First-principles data

HISS gives Ge on N's site in wurtzite GaN (P63mc) (net spin 1 μB at charge 0 and 0 μB at charge -1) (remark: such values missed their lab check) a vertical emission energy for radiative electron capture at charge state 0 of 1.25 eV, a vertical photoionization energy for electron emission from charge state -1 of 2.46 eV, a classical (Franck-Condon) emission energy for radiative hole capture at charge -1 of 1.60 eV and a vertical excitation energy from the VBM to the defect level, initial charge state 0 of 2.81 eV.
BEEF-vdW on rescaled rev-vdW-DF2 geometries predicts that Cu(111) with one top-layer Cu atom replaced by N (relaxed N position: off-site) (remark: the same calculation in rev-vdW-DF2 missed its lab check on pure metals) has a substitution energy of N for Cu (N referenced to gas-phase NH3 minus 3/2 H2, Cu to solid Cu) of 2.95 eV and an impurity segregation energy, E(this site) − E(same site type 4.1 Å deep) of -0.61 eV.